DFT results

1. V4Fe4Bi3Sb (P-43m): DFT (LDA) (remark: doubtful: it includes the strain energy of another functional's geometry) formation energy referenced to the F-43m phases of VFeSb and VFeBi 3.184 meV per atom